compound  symmetry  case  functional  remark  result
Co2FeNb3Ti6  Cmmm, orthorhombic  -  PBEsol  -  density of states within about 0.4 eV of the Fermi level 0.966 states/eV per atom; spin polarisation near the Fermi level 1.25 %; shear modulus (Hill average) 48.36 GPa; Young's modulus (Hill average) 132.0 GPa; highest zone-centre vibration of the computed cell 282.9 cm⁻¹; largest spin moment on one atom 0.528 μB
InVSe2  P-6m2  (11-20) surface, 4.9 Å film  PET-OMAD-S (machine-learned potential)  -  surface energy 0.91 J/m2
Heusler NbCo2Al  Fm-3m  Cu substituting for Co, 6.25% Cu  PBEsol+DMFT  -  largest lasting moment of a d shell in the paramagnet 0.639 μB; largest instantaneous moment of a d shell 1.715 μB
Cl2H2MgO  Pnma, orthorhombic  (100) surface plane, 4.4-Å-thick slab  MACE-MPA-0 (machine-learned potential)  -  surface energy 0.18 J/m2
AgMnO4 (silver(I) permanganate)  P21/c, monoclinic  (010) surface plane, 12.5-Å-thick slab  r2SCAN  -  calculated smallest direct gap 0.902 eV
CHf5N4  C2/m, monoclinic  -  LDA  doubtful: it includes the strain energy of another functional's geometry  formation energy -2.17 eV/atom
CrMo  -  (110)-oriented film, ~10 Å thick, outermost Cr replaced by Fe  v2-sregTM  -  density of states within about 0.2 eV of the Fermi level 0.931 states/eV per atom; spin polarisation near the Fermi level 6.48 %
NbPtS8Sn2  P2/m, monoclinic  nanosheet, 2L  vdW-DF2  -  cleavage energy 0.22 J/m2
ordered In1.5Ga0.5Te5  Cm, monoclinic  -  HSE06+D3  -  density 5.752 g/cm³; mean distance to the nearest neighbour 2.758 Å; lattice constant a 16.67 Å; lattice constant b 4.263 Å; lattice constant c 13.74 Å; β of the conventional cell 90.81 °
BaPtO3 (barium platinate)  C2/m, monoclinic  -  r2SCAN  -  density 8.184 g/cm³; mean distance to the nearest neighbour 2.178 Å; lattice constant a 10.06 Å; lattice constant b 5.667 Å; lattice constant c 5.562 Å; β of the conventional cell 103.1 °
S4SnZr  C2/c, monoclinic  nanosheet, layer number N = 1  LDA  -  cleavage energy 0.28 J/m2
WMo4Al  P-1  -  HSE06  -  density of states within about 0.4 eV of the Fermi level 0.413 states/eV per atom